DFT results

Formula	Symmetry	System	Functional	Result
Ni₆Sn₂BiSb	Pmm2	-	MACE-MPA-0 (machine-learned potential)	lowest optical-branch frequency at the BZ center (negative for an imaginary mode) 47.65 1/cm
Au₃Pd₂Cu₂Al₂	P3m1	-	EAM (force field)	lowest optical-branch frequency at the BZ center (negative for an imaginary mode) 31.36 1/cm
GeC (germanium carbide)	P3m1	-4.5% (0001) biaxial strain	r2SCAN	lowest optical-branch frequency at the BZ center (negative for an imaginary mode) 59.00 1/cm; ε_∞ (isotropic average) 7.260; zero-frequency electronic refractive index (directional average) 2.694; Δn (n_e − n_o) 0.170
ordered Si₀.₅Ge₀.₅	P3m1	+1% (101̄0) biaxial strain	Tersoff (force field)	lowest optical-branch frequency at the BZ center (negative for an imaginary mode) 103.8 1/cm
In₄AlAsSb₄	P4mm	-	PET-OMAD-S (machine-learned potential)	lowest optical-branch frequency at the BZ center (negative for an imaginary mode) -25.38 1/cm
ordered Hf₀.₅Ti₀.₅N	P4/mmm	-	PBE	lowest optical-branch frequency at the BZ center (negative for an imaginary mode) 200.1 1/cm
CdSnN₂ (cadmium tin nitride)	P4̄m2	-	PBE+D3	lowest optical-branch frequency at the BZ center (negative for an imaginary mode) 94.95 1/cm
ordered In₀.₇₅Ga₀.₂₅Te	P3m1	-	PBE+D3(BJ)	lowest optical-branch frequency at the BZ center (negative for an imaginary mode) 19.90 1/cm
Ga (elemental gallium)	Cmce	+3.6% biaxial strain in (100), no Poisson relaxation	SevenNet-l3i5 (machine-learned potential)	lowest optical-branch frequency at the BZ center (negative for an imaginary mode) 44.89 1/cm
PdPt₂	P3̄m1	-	PBEsol	lowest optical-branch frequency at the BZ center (negative for an imaginary mode) 72.36 1/cm
Sr₂ZnN₂	I4/mmm	-1% (001) biaxial strain	PBE	lowest optical-branch frequency at the BZ center (negative for an imaginary mode) 108.8 1/cm
Li₂CdGeSe₄	I4̄2m	-	r2SCAN	lowest optical-branch frequency at the BZ center (negative for an imaginary mode) 56.50 1/cm